DFT results

r2SCAN+rVV10 predicts that KNa₂BP₂ (space group P4₂/mnm, No. 136) has an E_f of -0.45 eV/atom.
r2SCAN predicts that the cesium lithium hafnium telluride CsLiHfTe₃ (space group Cmcm, No. 63) has an E_f of -1.17 eV/atom.
r2SCAN+rVV10 gives the rubidium tin bromide RbSn₂Br₅ (space group I4/mcm, No. 140) an E_f of -1.16 eV/atom.
r2SCAN+D4 predicts that TiPO3N (space group Ama2) has an E_f of -2.37 eV/atom.
PBEsol predicts that the Ca-Pd-Zn compound CaPd₂Zn₃ (space group P6/mmm, No. 191) has an E_f of -0.57 eV/atom.
r2SCAN gives the calcium rhodium hydride Ca₂RhH₅ (space group I4mm, No. 107) an E_f of -0.68 eV/atom.
r2SCAN gives silver monobromide (AgBr) (space group P6₃/mmc, No. 194) an E_f of -0.45 eV/atom. In experiments on AgBr (Fm-3m), the formation enthalpy is -100.4 kJ/mol (298.15 K).
r2SCAN+rVV10 predicts that the thallium barium scandium bromide TlBaScBr₆ (space group P1̄, No. 2) has an E_f of -1.95 eV/atom.
r2SCAN gives the titanium osmium carbide Ti₂OsC (space group I4mm, No. 107) an E_f of -0.76 eV/atom.
r2SCAN+rVV10 predicts that NaBa₂TlPo₄ (space group I4̄2m, No. 121) has an E_f of -1.11 eV/atom.
r2SCAN predicts that aluminium orthovanadate (AlVO₄) (space group Cmcm, No. 63) has an E_f of -2.84 eV/atom.
r2SCAN+rVV10 gives orthorhombic trilead tetraoxide (space group Pbam, No. 55) an E_f of -1.20 eV/atom. As measured, Pb3O4 (P42/mbc) has a formation enthalpy of -718 kJ/mol (298 K).
r2SCAN+rVV10 gives BaAgP₃O₉ (space group P2₁2₁2₁, No. 19) an E_f of -2.40 eV/atom.
r2SCAN+D4 gives gallium oxide chloride (GaOCl) (space group Pca2₁, No. 29) an E_f of -1.79 eV/atom.
r2SCAN gives Cu₂Al₃Si₃P₈ (space group P4̄, No. 81) an E_f of -0.41 eV/atom.
r2SCAN+rVV10 predicts that LiTe (space group Imm2) has an E_f of -0.79 eV/atom.